{"formula": "first transition state in the aqueous cleavage of the Si-Si bond of SiH2(OH)-SiH3 (a cluster model of silicon) by F⁻ with NH4⁺", "case": "3 further explicit waters, etchant at 1 mol/L, its parts already together, associative path; at this point: Si-F forms", "xc": "B3LYP-D4/C-PCM", "Si(central)–Si(leaving) bond length [Å]": 2.341, "modulus of the imaginary frequency ω_i [cm-1]": 82, "length of the partially formed Si-F bond [Å]": 2.293, "angle between the forming bond and the leaving-group bond [°]": 76}